## amorphous Al2O3 with 7.2 OH per nm², reaction RuCpEt(CO)2 → Ru(C5H5)Et(CO)* + CO (RuCpEt(CO)2 = dicarbonyl(cyclopentadienyl)(ethyl)ruthenium), 1.11 nm² cell, gas at 10 Pa
transition-state theory on rev-vdW-DF2//r2SCAN+rVV10 results
remark: this method missed its lab check on sticking probabilities; includes a surface proton's move; one patch of a glass that a learned potential made; the slab has a lower form; with estimated vibrations
log10 of the net rate per site in s⁻¹ at 150 °C, ignoring competing reactions: -17.5
log10 of the net rate per site in s⁻¹ at 250 °C, ignoring competing reactions: -14.5
log10 of the net rate per site in s⁻¹ at 350 °C, ignoring competing reactions: -12.5
log10 of the net rate per site in s⁻¹ at 450 °C, ignoring competing reactions: -11.0